DFT results

Ru4Si3 (001) [Pnma]/GeTe (100) [Fm-3m] stack
functional: r2SCAN+rVV10
remark: this method failed a lab check: work of separation
work of separation: 2.09 J m⁻²

Fm-3m YSe(100) on C2/m Lu2Si2O7(110)
functional: r2SCAN+rVV10 with HSE06 band edges
remark: this method failed a lab check: a barrier's change between two metals on one substrate
barrier height ΦBn: 0.922 eV
barrier height ΦBp: 5.80 eV

Cmce BaB2Se6(001) on Fd-3m Ge(110)
functional: r2SCAN+rVV10 with HSE06 band edges
valence-band edge of BaB2Se6 above that of Ge: -1.58 eV
conduction-band edge of BaB2Se6 above that of Ge: 0.344 eV

Ag (111) [Fm-3m]/Ag2BaSnSe4 (001) [I222] stack
functional: r2SCAN+rVV10
remark: this method failed a lab check: work of separation
work of separation: 0.788 J m⁻²

Fm-3m TiN(100) on Fm-3m CaF2(110)
functional: r2SCAN+rVV10 with HSE06 band edges
remark: this method failed a lab check: a barrier's change between two metals on one substrate
barrier height ΦBn: 2.26 eV
barrier height ΦBp: 7.23 eV

CaSnO3 (01-12) [R-3] on Sr2Ta2O7 (010) [Cmcm], fit 2
functional: r2SCAN+rVV10 with HSE06 band edges
valence-band edge of CaSnO3 above that of Sr2Ta2O7: 0.0109 eV
conduction-band edge of CaSnO3 above that of Sr2Ta2O7: 0.457 eV

Mo0.25W0.75Se2 on WSTe
functional: HSE06 with r2SCAN's spin-orbit shift
calculated Eg(WSTe): 1.65 eV
calculated Eg(Mo0.25W0.75Se2): 1.74 eV

Mg (10-11) [P63/mmc] on top of InP (110) [F-43m], fit 3
functional: r2SCAN+rVV10 with HSE06 band edges
remark: this method failed a lab check: a barrier's change between two metals on one substrate
barrier height ΦBn: 0.300 eV
barrier height ΦBp: 1.08 eV